Simulation summary

| compound | theory | remark | Allen-Feldman thermal conductivity at 300 K [W/(m K)] | thermal diffusivity at 300 K [mm²/s] |
|---|---|---|---|---|
| a-Te₅₀S₃₄Ge₁₆ | r2SCAN+rVV10 | a learned potential made the glass; the alloy has partly unmixed; this method failed its lab check; its conductivities tend to be low | 0.132 | 0.110 |
| a-Te₄₀As₂₇Ge₁₉Se₁₄ | r2SCAN+rVV10 | a learned potential made the glass; this method failed its lab check; its conductivities tend to be low | 0.132 | 0.106 |
| a-SnO₂-In₂O₃-SiO₂-Ga₂O₃ (molar ratio 65.5:11.7:17.5:5.3) | r2SCAN+rVV10 | a learned potential made the glass; this method failed its lab check; its conductivities tend to be low | 0.739 | 0.309 |
| a-Bi₂O₃-Ta₂O₅ (molar ratio 50:50) | r2SCAN+rVV10 | a learned potential made the glass; this method failed its lab check; its conductivities tend to be low | 0.566 | 0.267 |
| amorphous In40Sn34Si26 oxide | r2SCAN+rVV10 | a learned potential made the glass; this method failed its lab check; its conductivities tend to be low | 0.676 | 0.292 |
| a-Te₅₈As₃₄Sb₈ | r2SCAN+rVV10 | a learned potential made the glass; this method failed its lab check; its conductivities tend to be low | 0.140 | 0.114 |
| amorphous Ta59Hf18Zr18Si5 oxide | r2SCAN+rVV10 | a learned potential made the glass; this method failed its lab check; its conductivities tend to be low | 0.729 | 0.321 |
| a-N₂₄Si₇₆ (density 2.463 g/cm³) | r2SCAN+rVV10 | a learned potential made the glass; this method failed its lab check; its conductivities tend to be low | 0.814 | 0.460 |
| a-La₂O₃-Al₂O₃-HfO₂ (molar ratio 37.6:22.4:40) | r2SCAN+rVV10 | a learned potential made the glass; this method failed its lab check; its conductivities tend to be low | 0.729 | 0.329 |
| an amorphous solid of 57.5% SiO2, 18.3% CaO, 9.9% MgO, 11.0% Na2O, 3.3% Li2O by moles | r2SCAN+rVV10 | a learned potential made the glass; this method failed its lab check; its conductivities tend to be low | 0.831 | 0.405 |
| a-Li₃₇.₅P₁₂.₅S₅₀ | r2SCAN+rVV10 | a learned potential made the glass; this method failed its lab check; its conductivities tend to be low | 0.414 | 0.226 |
| a-Te₇₄As₂₁Ge₅ | r2SCAN+rVV10 | a learned potential made the glass; this method failed its lab check; its conductivities tend to be low | 0.128 | 0.110 |
| a-HfO₂-Al₂O₃-SiO₂-TiO₂ (molar ratio 67.5:18.3:7.1:7.1) | r2SCAN+rVV10 | a learned potential made the glass; this method failed its lab check; its conductivities tend to be low | 0.856 | 0.341 |
| amorphous Si oxynitride with 17% N | r2SCAN+rVV10 | a learned potential made the glass; the cells have voids; this method failed its lab check; its conductivities tend to be low | 1.00 | 0.573 |
| amorphous Ta₂O₅-doped HfO₂ (12.4 mol% Ta₂O₅) | r2SCAN+rVV10 | a learned potential made the glass; this method failed its lab check; its conductivities tend to be low | 0.808 | 0.327 |
| amorphous Al72Si18Ca10 oxide | r2SCAN+rVV10 | a learned potential made the glass; this method failed its lab check; its conductivities tend to be low | 1.23 | 0.542 |